Simulation summary

| compound | symmetry | system | method | result |
|---|---|---|---|---|
| YSc3In2N6 | No. 8 | - | WC | hole effective mass (harmonic mean over directions) 0.455 m_e |
| CoSBr | No. 59 | - | r2SCAN | maximum spin magnetic moment on a single atom 0.000 μB |
| ZrS2 | No. 137 | - | PBE | atomic volume 20.8 Å^3/atom |
| anatase-type ZrO2 | - | +3% uniaxial strain along [001] | PET-OMat-S+D3(BJ) (machine-learned potential) | strain energy per atom 5.151 meV/atom; uniaxial tensile stress (negative in compression) 3.805 GPa |
| InB2N2P | No. 156 | - | PBEsol | formation enthalpy 0.00 eV per atom |
| ordered In0.75Al0.25N | No. 156 | - | GW (G₀W₀@PBEsol) | theoretical VBM–CBM gap 0.77 eV |
| ZrSiC2 | P3m1 | - | PET-OMat-S (machine-learned potential) | c44 14.61 GPa; Hill-averaged Poisson ratio 0.361 |
| RuCu3Al8 | No. 21 | +2% biaxial strain in the (010) plane | LDA | atomic volume 14.7 Å^3/atom |
| Li2TlAl | No. 225 | - | PBEsol | formation enthalpy -0.15 eV per atom |
| ZrMoS5 | I4mm | at 6 GPa | PET-OMat-S (machine-learned potential) | atomic volume 23.1 Å^3/atom |
| LiNiSn2 | No. 164 | - | PBE | D(E) averaged from about 0.2 eV below to about 0.2 eV above E_F 0.457 states/eV per atom; ⟨v_F⟩ 7.102 10⁵ m/s |
| PdTaNbSe6 | No. 8 | +0.75% biaxial strain in the (001) plane | r2SCAN+rVV10 | a 12.71 Å; lattice parameter b 3.407 Å; c-axis lattice parameter 10.48 Å; mass per unit volume 6.995 g/cc; mean nearest-neighbour distance 2.529 Å; shortest Ta–neighbor distance in the first coordination shell 2.606 Å |